Computed values

* In3ScN4 (No. 221): r²SCAN average volume per atom 12.4 Å3/atom
* Mg3ZnCd2Te6 (Cm): PET-OMat-S (machine-learned potential) average volume per atom 34.2 Å3/atom